First-principles data

polar o-Hf₀.₅Zr₀.₅O₂ with 6.25% of the cations replaced by Gd and 1.56% of the O sites left vacant as compensation, clamped to the polar phase's (001) plane at +1% biaxial strain, in its own lowest orientation, one quasi-random Hf15Zr15Gd2O63 cell by DFT-r2SCAN (remark: not checked against measurements) => shortest lattice parameter of the pseudocubic cell 5.049 Å, intermediate axis length of the pseudocubic unit cell 5.121 Å, max(apc, bpc, cpc) 5.337 Å
monoclinic (P21/c) HfO2 with In on 6.25% of the cation sites and compensating vacancies on 1.56% of the O sites, clamped to the polar phase's (001) plane at 0% biaxial strain, in its own lowest orientation, one quasi-random Hf30In2O63 cell by DFT-PBEsol (remark: not checked against measurements) => shortest lattice parameter of the pseudocubic cell 5.028 Å, intermediate axis length of the pseudocubic unit cell 5.231 Å, max(apc, bpc, cpc) 5.273 Å
antipolar orthorhombic Pbca Hf₀.₅Zr₀.₅O₂ with a scandium cation fraction of 6.25% and a compensating oxygen-vacancy concentration of 1.56% of O sites, clamped to the polar phase's (111) plane at -2% biaxial strain, in its own lowest orientation, one quasi-random Hf15Zr15Sc2O63 cell by DFT-PBEsol (remark: not checked against measurements) => shortest lattice parameter of the pseudocubic cell 4.981 Å, intermediate axis length of the pseudocubic unit cell 5.033 Å, max(apc, bpc, cpc) 5.185 Å
tetragonal (P42/nmc) ZrO₂ co-doped with La on 6.25% and Al on 6.25% of the cation sites, with compensating vacancies on 3.12% of the O sites, stress-free, one quasi-random Zr28La2Al2O62 cell by DFT-r2SCAN (remark: not checked against measurements; the tetragonal cell is distorted, and is tetragonal only on average) => shortest lattice parameter of the pseudocubic cell 5.125 Å, intermediate axis length of the pseudocubic unit cell 5.132 Å, max(apc, bpc, cpc) 5.196 Å
antipolar orthorhombic Pbca HfO₂ with 1.56% uncompensated O vacancies on the O sites, clamped to the polar phase's (111) plane at 0% biaxial strain, in its own lowest orientation, Hf32O63 cell by DFT-PBEsol (remark: not checked against measurements) => shortest lattice parameter of the pseudocubic cell 5.000 Å, intermediate axis length of the pseudocubic unit cell 5.036 Å, max(apc, bpc, cpc) 5.221 Å
antipolar o-ZrO₂ (Pbca) with Sn substituted at 18.8% of the cation sites, stress-free, one quasi-random Zr26Sn6O64 cell by DFT-r2SCAN (remark: not checked against measurements) => shortest lattice parameter of the pseudocubic cell 5.039 Å, intermediate axis length of the pseudocubic unit cell 5.092 Å, max(apc, bpc, cpc) 5.254 Å
monoclinic P21/c phase of HfO₂ with 6.25% uncompensated vacancies on the O sublattice, stress-free, Hf32O60 cell by DFT-r2SCAN (remark: not checked against measurements) => shortest lattice parameter of the pseudocubic cell 5.104 Å, intermediate axis length of the pseudocubic unit cell 5.183 Å, max(apc, bpc, cpc) 5.262 Å
monoclinic (P21/c) ZrO2 with Ce on 12.5% of the cation sites, clamped to the polar phase's (001) plane at 0% biaxial strain, in its own lowest orientation, one quasi-random Zr28Ce4O64 cell by DFT-PBEsol (remark: not checked against measurements) => shortest lattice parameter of the pseudocubic cell 5.102 Å, intermediate axis length of the pseudocubic unit cell 5.290 Å, max(apc, bpc, cpc) 5.335 Å
tetragonal (P42/nmc) ZrO₂ with Ce on 6.25% of the cation sites, the dopants occupying adjacent cation planes in turn, normal to the b axis of the polar phase, stress-free, Zr30Ce2O64 cell by DFT-r2SCAN => shortest lattice parameter of the pseudocubic cell 5.115 Å, intermediate axis length of the pseudocubic unit cell 5.115 Å, max(apc, bpc, cpc) 5.245 Å
Ba-doped m-HfO₂ (P21/c), 3.12 cat% Ba, with 1.56% compensating O vacancies, clamped to the polar phase's (111) plane at +2% biaxial strain, in its own lowest orientation, one quasi-random Hf31BaO63 cell by DFT (LDA) (remark: not checked against measurements) => shortest lattice parameter of the pseudocubic cell 4.898 Å, intermediate axis length of the pseudocubic unit cell 5.067 Å, max(apc, bpc, cpc) 5.271 Å
HfO₂ in the tetragonal P42/nmc structure with Mg replacing 3.12% of the cations, charge-balanced by vacancies on 1.56% of the O sites, clamped to the polar phase's (111) plane at +3% biaxial strain, in its own lowest orientation, one quasi-random Hf31MgO63 cell by DFT (LDA) (remark: not checked against measurements; the tetragonal cell is distorted, and is tetragonal only on average) => shortest lattice parameter of the pseudocubic cell 5.046 Å, intermediate axis length of the pseudocubic unit cell 5.055 Å, max(apc, bpc, cpc) 5.174 Å
Y-doped m-HfO₂ (P21/c), 6.25 cat% Y, with 1.56% compensating O vacancies, clamped to the polar phase's (001) plane at -1% biaxial strain, in its own lowest orientation, one quasi-random Hf30Y2O63 cell by r²SCAN+rVV10 (remark: not checked against measurements) => shortest lattice parameter of the pseudocubic cell 4.984 Å, intermediate axis length of the pseudocubic unit cell 5.192 Å, max(apc, bpc, cpc) 5.305 Å